Crystal; Symmetry; System; Functional; Surface energy per unit area [J m-2]
YSe5; Cmcm; (011) surface; r2SCAN+rVV10; 0.24
monoclinic Cu6Sn5; -; (001) slab; DFT (r2SCAN); 0.86